transition-state theory on HSE06-D3(BJ)//r²SCAN+rVV10 run on Si(001)-(2×1) with SB steps having rebonded edges and H passivation away from the reaction site, reaction Sb(CH3)3(g) → Sb(CH3)2* + CH3* (dissociative adsorption) at two neighbouring rebonded atoms at a step's foot (bare Si and bare Si), 4.73 nm² supercell (remark: r2SCAN+rVV10 missed its lab check on barriers) finished: base-10 logarithm of the per-site rate (s⁻¹, per free site) of barrier crossing from the gas at 1 Torr and 600 °C = 2.3, base-10 logarithm of the per-site rate (s⁻¹, per free site) of barrier crossing from the gas at 1 Torr and 800 °C = 2.1, base-10 logarithm of the per-site rate (s⁻¹, per free site) of barrier crossing from the gas at 1 Torr and 1000 °C = 2.0, base-10 logarithm of the rate constant (s⁻¹) at 400 °C, with the adsorbed state as the initial state = 1.7, base-10 logarithm of the rate constant (s⁻¹) at 600 °C, with the adsorbed state as the initial state = 4.2, base-10 logarithm of the rate constant (s⁻¹) at 800 °C, with the adsorbed state as the initial state = 5.7
transition-state theory on HSE06-D3(BJ)//r²SCAN+rVV10 run on α-cristobalite SiO2(101) with 4.9 single silanols per nm², etch step (*O)2SiF2 + H2S(g) → (*O)SiF2(SH) + *OH (H2S breaking the Si-O back bond; once the site has reacted with 1 HF), 1.63 nm² cell (remark: r2SCAN+rVV10 missed its lab check on barriers; a higher saddle may lie on the way) finished: log10 reaction rate (s⁻¹ per free site, from gas, 1 Torr, 25 °C) = -20.1, log10 reaction rate (s⁻¹ per free site, from gas, 1 Torr, 250 °C) = -10.8, log10 reaction rate (s⁻¹ per free site, from gas, 1 Torr, 600 °C) = -5.7, log10 of the forward rate constant (s⁻¹) at 25 °C, starting from the adsorbed reactant = -17.7, log10 of the forward rate constant (s⁻¹) at 250 °C, starting from the adsorbed reactant = -5.2, log10 of the forward rate constant (s⁻¹) at 600 °C, starting from the adsorbed reactant = 1.4